At the optB88-vdW//rev-vdW-DF2 level, the surface dissociation step H2(ad) → 2 H(ad) on molybdenum(110) with a pre-existing hydrogen coverage of 10.7 atoms per nm² (surface cell area 1.12 nm²) (remark: the same calculation in rev-vdW-DF2 missed its lab check on clean surfaces' barriers; it may split as it lands) shows an activation barrier from the adsorbed reactant of 0.01 eV.

According to PBEsol, Pca2₁ Hf0.5Zr0.5O2 with 6.25% Ti on the cation sites ((001) epitaxial film, +2% biaxial strain, alloy modeled by one Hf15Zr15Ti2O64 SQS, polarization reversal of 32 formula units along the lowest path found without constraints) (remark: not checked against measurements; the path passes a structure below both polar states; its saddle is one of uniform reversal) has a switching barrier of 4.5 meV per formula unit.

According to r2SCAN+rVV10, thiophene adsorbed on bare Si(100), with buckled dimers (p(2×2)) (adsorbed without dissociation, 0.85/nm²) has a shortest bond from adsorbate C to surface Si of 1.95 Å, a largest change in C-C bond length on adsorption of 0.194 Å, a largest change in S-C bond length on adsorption of 0.126 Å and a largest change in C-H bond length on adsorption of 0.013 Å.

According to HSE06 on r2SCAN+rVV10 geometries, a free-standing (011) slab of polar orthorhombic (Pca21) Hf0.5Zr0.5O2 with 4 cation layers (polarization along the c axis, alternating Hf/Zr layers, OH⁻ added to the positive side and H⁺ to the negative side, 1 of each per 37 Å² surface cell) (remark: this method missed its lab check; sensitive to the arrangement of H; the k-mesh can miss a band edge) has an ionisation energy (from the bulk band edge, polarization's positive face) of 8.09 eV and an ionisation energy (from the bulk band edge, polarization's negative face) of 6.82 eV.

According to r2SCAN, an O atom (bonded to 1 In, 1 Ga and 1 Zn; 3.06 Å from the defect) at an O vacancy holding one H (charge -1; as H on metal; the missing O was bonded to 2 In and 1 Ga; nearest metals Ga at 1.8 Å, In at 2.2 Å, In at 2.5 Å, Ga at 3.2 Å and In at 3.5 Å) in amorphous InGaZnO4 of low density (5.24 g/cm³) (remark: such values missed their lab check; a learned potential made the glass; metals trap two of the electrons, and in HSE06 such forms are almost never as stable as charge +1; includes a lasting rearrangement of the glass) has a quadrupole coupling C_Q of ¹⁷O of 5.12 MHz and a field-gradient asymmetry η of 0.12.

At the r2SCAN+rVV10 level, a gain peak (mostly the symmetric C-H stretch of CH2 bonded to C and S) in the infrared difference spectrum (after less before, reacting groups only, field normal to the surface, 20 cm-1 line width) of the step OH* + EtSH → SEt* + H2O on hydroxylated (-111)-oriented monoclinic HfO2 surface with 2.3 × 10¹⁴ terminal and 2.3 × 10¹⁴ bridging OH per cm² (cell area 1.3 nm²) (remark: such values missed their lab check in r2SCAN+rVV10; the product may have lower forms) shows a harmonic wavenumber of 3041 cm-1.

According to a collision-limit estimate on r2SCAN-D4//PBE0-D3(BJ), the gas-phase reaction SnMe3Et → SnMe3 + Et (remark: not checked against measurements) has a log10 of an upper bound on the high-pressure rate constant in s⁻¹ (200 °C) of -7.4, a log10 of an upper bound on the high-pressure rate constant in s⁻¹ (300 °C) of -2.8 and a log10 of an upper bound on the high-pressure rate constant in s⁻¹ (400 °C) of 0.5.

According to DD-PBE0 + transition-state theory with r2SCAN prefactors, an O vacancy in amorphous In-Zn oxide (In:Zn = 2:1) (mean over sites) (remark: a learned potential made the glass; not checked against measurements; only 7 of 32 sites gave a value; in r2SCAN it would probably ionise first at most sites; a larger cell would probably lower r2SCAN's barrier at most sites) has a log10 of the lowest-barrier hop's rate per second (charge 0, the vacancy moves, at 100 °C) of -5.7, a log10 of the lowest-barrier hop's rate per second (charge 0, the vacancy moves, at 250 °C) of 0.0 and a log10 of the lowest-barrier hop's rate per second (charge 0, the vacancy moves, at 400 °C) of 3.2.

At the r2SCAN+rVV10 level, the reaction In (adatom) + Sb (top layer) → In (top layer) + Sb (adatom) (incorporation of an adatom) on clean Si(001)-2×1, with its top layer of Sb (2.36 nm² cell) shows a Hirshfeld charge of the In atom (in the top layer) of 0.15 e.

According to optB86b-vdW, 4L-MoS2 with stacking order AbA-BaB-AcA-CaC (atomic planes listed from the bottom, A/B/C for anions and a/b/c for cations) (remark: not checked against measurements) has a lattice constant (fixed at the lone layer's) of 3.161 Å, an interlayer binding energy (per interface) of 25.30 meV/Å², an electrostatic potential step (vacuum above minus below) of -59.2 mV and an out-of-plane 2D polarization (positive upward) of -0.524 pC/m.

According to r2SCAN-D4/SMD//B3LYP-D4 with no outer waters and a literature proton hydration energy, the protolytic equilibrium [TiOCl2(H2O)3] ⇌ [TiOCl2(OH)(H2O)2]⁻ + H⁺ in aqueous medium (remark: the same calculation in ωB97M-V/SMD missed its lab check; the method's mean absolute error on like measurements is 4.0 log units; a structure keeps a stray imaginary mode) has a pKa at 25 °C of 2.0.

According to r2SCAN+rVV10, the reaction O-H* + InCp → O-In* + CpH (first ligand exchange) on bixbyite-structure In2O3(111) surface hydroxylated with 3.4 bridge-bonded OH per nm² (1.78 nm² surface cell) (remark: this method missed its lab check on barriers; a higher saddle may lie on the way; a lower path may exist) has an activation barrier (from the adsorbed state) of 1.45 eV, a transition-state energy (relative to the separated reactants) of -0.01 eV and a reverse barrier (from the adsorbed products) of 0.73 eV.

According to LDA, perovskite-type SrHfO3 (single-domain (001) film, +3% biaxial epitaxial strain, Pnma, apc ≤ bpc, at 0 K and constant strain) (remark: not checked against measurements) has a mean static permittivity of 42.3, a static permittivity normal to the film of 25.5, a static permittivity along a of 50.7, a static permittivity along b of 50.7 and a static permittivity along c of 25.5.

At the r2SCAN+rVV10//rev-vdW-DF2 level, the elementary step CH3CH2CH2CH* + * → CH3CH2CH2C* + H* on Mo3Si(110) with Si termination (remark: not checked against measurements) shows a reaction energy (each species adsorbed separately) of 0.24 eV.

At the a mean-field microkinetic model on RPBE//rev-vdW-DF2 (worse than guessing on published processes) level, thermal ALD of Al3Ti on Al-terminated Al3Ti(110) from Ti(N(CH3)2)3Cp, then Al(C2H5)3 (doses: 10 Pa for 2 s then 100 Pa for 10 s, with 5 s purges) (remark: this model missed its lab check; the model has no sink for the precursor's carbon, so any that stays limits growth; saturation is unsure, as dense layers rebuild the surface; no growth of Al3Ti, with solid C favoured; that may be false, as this functional puts deposition too far uphill) shows a net Al growth per cycle (300 °C) of 0.00 atoms/nm² and a net Ti growth per cycle (300 °C) of 0.00 atoms/nm².

According to rev-vdW-DF2, AbC AcB-stacked antiparallel bilayer PtSe2 (4 GPa out-of-plane compression, bottom-to-top site notation, anions capitalized) (remark: not checked against measurements) has an electrostatic potential step (vacuum above minus below) of 121.2 mV, an interlayer shear mode of rigid layers of 26.3 cm-1, an interlayer breathing mode of rigid layers of 45.7 cm-1 and a mean electrostatic potential at the upper layer's atoms minus the lower's of 103.9 mV.